Calculated properties

rev-vdW-DF2 gives trigonal Si<sub>2</sub>SeCTe<sub>5</sub> [P3m1] a near-Fermi-level density of states (DOS, window half-width ≈ 0.2 eV) of 0.128 states/eV per atom.